Computed values

Calculations on CH3CH2CH3* dissociation to CH3CH2CH2* + H* over Si-terminated TiSi(210) (lattice constants b < c < a) with rev-vdW-DF2 yield a C-H distance in the transition state (breaking bond) of 1.68 Å, a magnitude of the transition state's imaginary frequency (rigid slab) of 895 cm-1, a net Bader charge on the adsorbate in the transition state of -0.54 e and a zero-point correction to the forward barrier of -0.16 eV. Calculations on the reaction cyclo[CCHCHCHCH]* → cyclo[CCCHCHCH]* + H* on Si-terminated TaSi2(10-12) with rev-vdW-DF2 yield a C-H distance in the transition state (breaking bond) of 1.48 Å, a magnitude of the transition state's imaginary frequency (rigid slab) of 972 cm-1, a net Bader charge on the adsorbate in the transition state of -1.59 e and a zero-point correction to the forward barrier of -0.17 eV. With rev-vdW-DF2, we obtain for the reaction CH3C(CH)NH2* → CH3C(C)NH2* + H* on Co(0001) a C-H distance in the transition state (breaking bond) of 1.68 Å, a magnitude of the transition state's imaginary frequency (rigid slab) of 747 cm-1, a net Bader charge on the adsorbate in the transition state of -0.54 e and a zero-point correction to the forward barrier of -0.12 eV. Calculations on CH3CHCH2(ads) → CH3CHCH(ads) + H(ads) on the Mo(321) surface with rev-vdW-DF2 yield a C-H distance in the transition state (breaking bond) of 1.63 Å, a magnitude of the transition state's imaginary frequency (rigid slab) of 919 cm-1, a net Bader charge on the adsorbate in the transition state of -1.00 e and a zero-point correction to the forward barrier of -0.16 eV. Calculations on the reaction Ru(acac)2(CO)2* → Ru(CH3C(O)CHC(CH2)O)(acac)(CO)2* + H* on Ru(0001) precovered with 5.0 H per nm² (1.59 nm² cell, acac: acetylacetonate) with rev-vdW-DF2 (remark: the search may have missed a lower arrangement of the layer) yield a C-H distance in the transition state (breaking bond) of 1.40 Å, a magnitude of the transition state's imaginary frequency (rigid slab) of 704 cm-1, a net Bader charge on the adsorbate in the transition state of -0.97 e and a zero-point correction to the forward barrier of -0.13 eV. With rev-vdW-DF2, we obtain for cyclo[CH2CH2CH2CH2CH]* → cyclo[CH2CH2CH2CHCH]* + H* on Al/Sc-terminated Al3Sc(111) a C-H distance in the transition state (breaking bond) of 1.50 Å, a magnitude of the transition state's imaginary frequency (rigid slab) of 814 cm-1, a net Bader charge on the adsorbate in the transition state of -0.69 e and a zero-point correction to the forward barrier of -0.17 eV. With rev-vdW-DF2, we obtain for the reaction CH3CH(CH)CH3* → CH3CH(C)CH3* + H* on Al/Ni-terminated NiAl(110) a C-H distance in the transition state (breaking bond) of 1.59 Å, a magnitude of the transition state's imaginary frequency (rigid slab) of 721 cm-1, a net Bader charge on the adsorbate in the transition state of -1.16 e and a zero-point correction to the forward barrier of -0.12 eV. With rev-vdW-DF2, we obtain for the reaction Ti(CH3CH(CH3)O)* → Ti(CH3C(CH3)O)* + H* on Al-terminated Al3Ti(110) (remark: the barrier may be too low, as DFT didn't follow the whole path) a C-H distance in the transition state (breaking bond) of 1.57 Å, a magnitude of the transition state's imaginary frequency (rigid slab) of 835 cm-1, a net Bader charge on the adsorbate in the transition state of -0.34 e and a zero-point correction to the forward barrier of -0.18 eV.